Computed values

CrIr3 (P63/mmc, hexagonal) by DFT-PBEsol → density of states within about 0.2 eV of the Fermi level 0.790 states/eV per atom, spin polarisation near the Fermi level 22.68 %, largest spin moment on one atom 0.617 μB, magnetocrystalline anisotropy (positive for an easy axis) -0.089 meV/atom, magnetocrystalline anisotropy per volume (positive for an easy axis) -1.066 MJ/m³, orbital moment of the most magnetic element 0.045 μB
ordered Rb0.5K0.5CO (Cmcm, orthorhombic), uniaxial strain ∥ [010]: +3% by DFT (r2SCAN) → calculated band gap 2.70 eV
FeRh4ZnCd2 (P4/mmm), on the lattice of FeRh4ZnIn2 by DFT-PBEsol → net moment 0.54 μB/atom
Pt2PdSe6 (P-31m), P-31m order with 33% unlike pairs by MACE-MPA-0 (machine-learned potential) (remark: doubtful: it includes the strain energy of another functional's geometry) → energy of formation -0.33 eV/atom
Ag3HfF7 (Cm, monoclinic) by DFT-PBEsol → energy of formation -2.24 eV/atom
Ca6HfS8 (Fm-3m, cubic), uniaxial strain ∥ [111]: -3% by DFT (r2SCAN) → volume 23.8 Å³/atom
C6H2B2Cl2S4 (P-1), at 2 GPa by PET-MAD-S 1.6+D3(BJ) (machine-learned potential) → volume 15.2 Å³/atom
Ba2La2CuAgO8 (Amm2) by BEEF-vdW → density of states within about 0.4 eV of the Fermi level 0.263 states/eV per atom
Pd3Ni4 (Imm2, orthorhombic), NM calculation by HISS → density of states within about 0.4 eV of the Fermi level 0.655 states/eV per atom
CsCdZn3As3 (Pmm2, orthorhombic) by PBEsol+D3 → calculated band gap 0.00 eV
W2Ir4CuNi (P4/nmm) by DFT (r2SCAN) → energy of formation -0.22 eV/atom
K2SBr3F3 (Fmm2, orthorhombic) by SCAN (remark: doubtful) → hole mass (harmonic mean over directions) 2.775 m_e